Zn17RhW18N36 in C2/m, no. 12 was studied in HSE06, where its theoretical band-gap energy equals 0.84 eV.

Within r2SCAN, Mn2Fe3 in C2/c, no. 15 is found to have a heat of formation of 0.17 eV atom⁻¹.